[HSE06 at r2SCAN's lattice] α-quartz SiO2, Be atom occupying a Si lattice site, charge state -2, C2 symmetry: mean Be–O distance (defect Be to 4 O neighbours) = 1.623 angstrom